| Crystal | Symmetry | Case | Functional | Remark | Result |
|---|---|---|---|---|---|
| YMn2Al5 | I4/mmm | neutral Al vacancy (13-fold site), 32-atom cell | r²SCAN | - | density of states within about 0.4 eV of the Fermi level 0.458 states/eV per atom; spin polarisation near the Fermi level -25.16 %; net spin moment of the cell 26.1 μB; largest spin moment on one atom 3.566 μB |
| Y$_2$Si$_2$O$_7$ | P2$_1$/m, #11 | Cd at the Y position, 1/8 substitution | HSE | doubtful: it includes the strain energy of another functional's geometry | substitution energy 9.8 eV |
| (1 0 0) Na$_2$RbSbO$_4$ surface | I$\bar{4}$2m, #121 | 5.9 Å slab | r2SCAN+D3(BJ)-ATM | - | ionization energy 6.3 eV |
| (1 1 0) SnZrO$_4$ surface | C2/c, #15 | 9.2 Å slab | HSE | - | mean distance to the nearest neighbour 2.000 Å; distance between the film's outermost nuclei 8.660 Å; shortest distance between two atoms 1.931 Å |
| ordered Ta$_{0.5}$Nb$_{0.5}$MoP$_2$ | P3m1, #156 | - | r²SCAN | - | density of states within about 0.4 eV of the Fermi level 0.379 states/eV per atom |
| HfSeH$_2$ | R$\bar{3}$m, #166 | 2D sheet, number of layers: 3 | HSE06+D3 | - | electron affinity 4.6 eV |
| ordered RbSr$_{0.5}$Ca$_{0.5}$As | P$\bar{4}$m2, #115 | S at the As position, 1/8 substitution | GGA-PBEsol | - | substitution energy -0.9 eV |
| CrMo$_3$ | P4/mmm, #123 | - | r²SCAN | - | volume 15 Å³/atom |
| GaAl4P2As3 | Imm2 | - | MS0 | doubtful | mean electron effective mass 0.39 m_e |
| Au$_3$NiAs$_8$ | R$\bar{3}$, #148 | - | PBEsol+DMFT | - | largest lasting moment of a d shell in the paramagnet 0.087 μB; largest instantaneous moment of a d shell 1.036 μB |
| In$_7$Pt$_2$Ca | I4/mmm, #139 | neutral In-site vacancy (5-fold site), 30-atom host supercell, chemical potentials taken from the elemental phases | r²SCAN | - | formation energy 1.3 eV |
| Al$_4$PtSi | P4/mmm, #123 | - | optB88-vdW | - | density of states within about 0.4 eV of the Fermi level 0.294 states/eV per atom |
| Zn$_2$HgS$_2$Te | P3m1, #156 | neutral S-on-Hg antisite defect, 24-atom host supercell, chemical potentials taken from the elemental phases | HSE | doubtful: it includes the strain energy of another functional's geometry | formation energy 3.1 eV |
| (1 1 0) Ag$_3$IrY$_4$ surface | P4/mmm, #123 | 4.9 Å slab | r²SCAN | - | mean distance to the nearest neighbour 2.845 Å; distance between the film's outermost nuclei 2.644 Å; shortest distance between two atoms 2.733 Å |
| Al$_3$GaBAs$_5$ | R3m, #160 | - | r2SCAN+rVV10 | - | theoretical widest gap near the Fermi level 0.462 eV; theoretical gap between filled and empty levels 0.462 eV |
| (0001) Mo$_2$VTi$_2$ surface | R$\bar{3}$m, #166 | 9.0 Å slab | HSEsol | - | work function 3.4 eV |